Simulation summary

Calculations on the neutral C interstitial in ScPtZn (P31m, trigonal) (cell size N_atoms = 27) with r2SCAN yield a maximum displacement of a host atom from its unrelaxed position of 0.252 Å.
Calculations on Ti2NbSn (Ama2, orthorhombic) with r2SCAN+D3(BJ) yield a cell volume per atom of 17.8 Å³/atom.
With HSEsol, we obtain for a (110)-oriented surface of Ag2ClBr (I-42d, tetragonal) (film thickness 6.4 Å) a VBM depth below vacuum of 7.28 eV.
With HSE06, we obtain for a Mo-on-Hf substitution in Hf3N (P6_322, hexagonal) (1/18 substitution) a density of states N(E) averaged over approximately EF ± 0.4 eV of 0.366 states/eV per atom.
Calculations on As substituting for Se in a sheet of Ga4TeSeS2 (1 in 4) with r2SCAN (remark: doubtful) yield a conduction band minimum below the vacuum level of 5.20 eV.
With r2SCAN+rVV10, we obtain for a (111)-oriented surface of vacancy-ordered double perovskite rubidium hexachlorozirconate (film thickness 17.5 Å) a conduction band minimum below the vacuum level of 3.18 eV.
With PBEsol, we obtain for a (100)-oriented surface of MoRh2Cu (I4/mmm, tetragonal) (film thickness 3.8 Å) a workfunction of 5.09 eV.
Calculations on a (11-20)-oriented surface of TiMo3Ga2C2 (P3m1, trigonal) (film thickness 4.5 Å) with PBEsol yield an E_surf of 2.61 J m-2.
Calculations on a (111)-oriented surface of β-magnesium silicide (film thickness 11.0 Å) with HSE06@PBE yield a VBM depth below vacuum of 3.57 eV.
Calculations on Zr substituting for Sc in ScBr2I (C2/m) (1 in 8) with r2SCAN+D3(BJ) yield a cell spin magnetic moment of 1 μ_B and a max. atomic spin moment ms of 0.526 μ_B.
Calculations on a two-dimensional (2D) nanosheet of Zr4Se3Te5 (Pm, monoclinic) (2 layers thick) with r2SCAN+D3(BJ) yield a cleavage energy of 0.36 J m-2.
With mBJ, we obtain for Mg4NiO5 (C2/m) a max. atomic spin moment ms of 1.772 μ_B.